Calculated properties

SrZnSn (P63/mmc, No. 194)
functional: PET-OMat-S (machine-learned potential)
softest optical mode frequency at q = 0 (negative if unstable): 20.66 cm^-1

Cs2Rb2Au2HCl (P2/m, No. 10)
functional: AM05
remark: doubtful: it includes the strain energy of another functional's geometry
formation energy referenced to the P2/m phases of Cs4Au2HCl and Rb4Au2HCl: 2.891 meV per atom